Hf5Ge3 (space group P63/mcm), Cr substituting for Ge, 1 in 12
functional: HSE06 hybrid DFT
electronic density of states near the Fermi level (within about 0.4 eV): 0.404 states/eV per atom

Ca2 In1 Rh4 Sb3 (space group P$\bar{4}$m2, No. 115), neutral Rh vacancy (site 2 of 3), 30-atom cell
functional: DFT (PBEsol)
electronic density of states near the Fermi level (within about 0.4 eV): 0.582 states/eV per atom

C7 Ta6 Ti1 (space group R$\bar{3}$m, No. 166)
functional: r²SCAN-L
electronic density of states near the Fermi level (within about 0.4 eV): 0.311 states/eV per atom

Ti5Al2C3 (space group R-3m), Si substituting for Al, 1 in 8
functional: vdW-DF2
electronic density of states near the Fermi level (within about 0.4 eV): 0.360 states/eV per atom

C1 Cr1 Fe2 Ga1 (space group P4/mmm, No. 123), neutral C vacancy, 30-atom cell
functional: r²SCAN+rVV10
electronic density of states near the Fermi level (within about 0.4 eV): 0.666 states/eV per atom
spin polarization near the Fermi level: -28.67 %
total magnetization of the cell: 39.65 μ_B
maximum atom-resolved spin moment: 2.533 μ_B

Hf1 Te1 (space group P4/nmm, No. 129), Bi substituting for Hf, 1 in 16
functional: DFT-LDA
electronic density of states near the Fermi level (within about 0.4 eV): 0.586 states/eV per atom

C5 Ti8 (space group R$\bar{3}$m, No. 166), Cl substituting for C (site 2 of 3), 20% Cl
functional: WC
electronic density of states near the Fermi level (within about 0.4 eV): 0.532 states/eV per atom

B2 P1 Ta5 (space group Fmmm, No. 69)
functional: PBEsol+SOC
electronic density of states near the Fermi level (within about 0.4 eV): 0.211 states/eV per atom